Computed values

DFT (r2SCAN) run on MgCd₃O₄ (Cm, monoclinic) finished: formation energy per atom = -1.6 eV per atom
DFT (PBE) run on TaNbN₂ (Imm2, orthorhombic) finished: formation energy per atom = -1.1 eV per atom
DFT (PBEsol) run on Ru₃Ni₅Ge₂Si₂ (P3m1, trigonal) finished: formation energy per atom = -0.4 eV per atom
DFT-LDA run on Ga₂Al₂As₃Sb (Pm, monoclinic) finished: formation energy per atom = -0.3 eV per atom